{"compound": "Mg-Ta co-doped Pbcn HfO2 (3.12 cat.% Mg, 6.25 cat.% Ta)", "system": "cell and ions relaxed to zero stress, single Hf29Ta2MgO64 SQS cell", "method": "r²SCAN+rVV10", "remark": "not checked against measurements", "shortest edge of the pseudocubic cell [Å]": 4.884, "middle edge of the pseudocubic cell [Å]": 5.192, "longest edge of the pseudocubic cell [Å]": 5.707}
{"compound": "monoclinic HfO2", "space_group": "P21/c, monoclinic", "system": "Li_Hf center, charge -3, C1 symmetry, atom: the defect's Li, with 4 O as neighbours", "method": "PBEsol at r²SCAN's lattice", "single-atom (Einstein) wavenumber (stiffest axis, with all other atoms held) [cm-1]": 379}